## TaAl (space group Pm-3m, no. 221)
DFT-HSE06 results
mean atomic volume: 16.5 A^3/atom

## carbon ditelluride (space group R-3c, no. 167)
optB86b-vdW results
calculated smallest direct gap: 1.204 eV

## CaCoF6 (space group R-3m, no. 166), using the BaCoF6 cell parameters
DFT-PBEsol results
total magnetic moment per atom: 0.12 Bohr magnetons per atom

## Ti2Zr2O (space group P4/mmm, no. 123), (110) in-plane biaxial strain of +1.6%
MACE-MPA-0 (machine-learned potential) results
total energy per atom referenced to zero strain: 5.972 meV/atom
average in-plane stress (tensile positive): 3.508 GPa

## SrAuO2 (space group Cmmm)
HLE17 results
near-Fermi-level density of states (DOS, window half-width ≈ 0.2 eV): 0.123 states/eV per atom

## Ti2Pd7 (space group C2/m)
EAM (force field) results
remark: without LO-TO splitting
highest phonon wavenumber at q = 0 (without LO–TO splitting): 303 cm^-1

## Sn3SeTe2 (space group I4/mmm), at 2 GPa
DFT-r2SCAN results
mean atomic volume: 29.5 A^3/atom

## PtCoCu2Al6 (space group P3m1, no. 156)
EAM (force field) results
minimum optical phonon frequency ω_min at the Γ point (imaginary modes negative): 42.05 cm^-1

## YIG (space group Ia-3d, no. 230)
SevenNet-0 (machine-learned potential) results
minimum optical phonon frequency ω_min at the Γ point (imaginary modes negative): 90.62 cm^-1

## CsHfI3 (space group P63/mmc, no. 194)
MACE-MPA-0 (machine-learned potential) results
remark: without LO-TO splitting
highest phonon wavenumber at q = 0 (without LO–TO splitting): 134 cm^-1

## MgZnLa2Ge2 (space group Immm)
PET-MAD-S 1.6 (machine-learned potential) results
ΔEf: -0.68 eV atom⁻¹

## HfZr2S5Te (space group P1, no. 1), P1 ordering, 44% unlike pairs
rev-vdW-DF2 results
mean atomic volume: 24.1 A^3/atom

## C12H10Cl2HgN2O4 (space group P-1, no. 2), (001) in-plane biaxial strain of -1.5%
r2SCANh results
calculated bandgap: 3.45 eV

## V4N (space group Pm-3m, no. 221)
SevenNet-0 (machine-learned potential) results
minimum optical phonon frequency ω_min at the Γ point (imaginary modes negative): 102.8 cm^-1

## Ba2TlSbO6 (space group Fm-3m, no. 225)
DFT-r2SCAN results
mean atomic volume: 14.9 A^3/atom

## SrGeBr6 (space group Fm-3m)
DFT-r2SCAN results
mean atomic volume: 41.8 A^3/atom